Calculated properties

Compound & Space group & Theory & Mean atomic volume [Å³ per atom] \\
\hline
VNbWC$_{3}$ & I4mm, #107 & r2SCAN+rVV10 & 10.2 \\
PbZn$_{4}$S$_{2}$Se$_{3}$ & R3m, #160 & DFT-HSE06 & 24.5 \\